First-principles data

PET-OMat-S (machine-learned potential) predicts that CaSnPbCl6 (P312) has a formation energy of -1.69 eV per atom. LDA predicts that Al6TeSe2S3 (Cm) (remark: doubtful: it includes the strain energy of another functional's geometry) has a formation energy of -0.80 eV per atom. MACE-MPA-0+D3(BJ) (machine-learned potential) gives CdZn4STe4 (Imm2) a formation energy of -0.46 eV per atom. PET-MAD-S 1.6 (machine-learned potential) predicts that PbBi (P-6m2) has a formation energy of 0.11 eV per atom. PBE gives La2ScInO6 (P4/mmm) (remark: doubtful: it includes the strain energy of another functional's geometry) a formation energy of -2.70 eV per atom. revPBE+D3(BJ) gives GeHg2SnO5 (P3m1) (remark: doubtful: it includes the strain energy of another functional's geometry) a formation energy of -0.76 eV per atom. PBE gives ordered GeS0.2Te0.8 (I4/mmm) a formation energy of -0.06 eV per atom. PBE predicts that SnMoS2Se2 (P3m1) (remark: doubtful: it includes the strain energy of another functional's geometry) has a formation energy of -0.25 eV per atom. rSCAN predicts that Sn5Pb7Si4 (P3m1) has a formation energy of 0.32 eV per atom. LDA gives HfMoCO (P3m1) a formation energy of -1.21 eV per atom. PBEsol predicts that PdMnSb (I-4m2) (remark: not the ground state) has a formation energy of -0.12 eV per atom. MACE-MPA-0+D3(BJ) (machine-learned potential) gives ordered Ge0.5Si0.5O2 (C2) a formation energy of -2.38 eV per atom.